We ran r²SCAN+SOC on orthorhombic Zn4NiPtLa2 (Amm2, #38) and found that its DOS near EF (about ±0.2 eV) is 0.438 states/eV per atom. We ran r²SCAN+SOC on CrB-type YGe and found that its DOS near EF (about ±0.2 eV) is 0.455 states/eV per atom and its average Fermi velocity is 4.975 10⁵ m/s. When MgPd2Sb (Fm-3m) is calculated with HSE06, the DOS near EF (about ±0.2 eV) is 0.239 states/eV per atom and the average Fermi velocity is 10.86 10⁵ m/s. When tetragonal Cr2HfN (P4/nmm, #129) is calculated with r²SCAN, the DOS near EF (about ±0.2 eV) is 0.482 states/eV per atom. We ran WC on orthorhombic InAgPdCo (Pmmm, #47) and found that its DOS near EF (about ±0.2 eV) is 0.922 states/eV per atom, its average Fermi velocity is 1.984 10⁵ m/s, its degree of spin polarisation around EF is -67.83 % and its largest local spin magnetic moment μ_spin is 1.464 μB. When MgCoB (P4/nmm) is calculated with LDA, the DOS near EF (about ±0.2 eV) is 0.212 states/eV per atom. We ran LAK on tetragonal Cr5Ta3 (P4/mmm, #123) and found that its DOS near EF (about ±0.2 eV) is 0.594 states/eV per atom. We ran HSE06 on trigonal Mo2Ta2CN (P-3m1, #164) and found that its DOS near EF (about ±0.2 eV) is 0.412 states/eV per atom, its Hill shear modulus is 126.4 GPa, its VRH-averaged elastic modulus E is 330.6 GPa, its C11 is 453.2 GPa, its C12 is 176.5 GPa and its C13 is 211.3 GPa.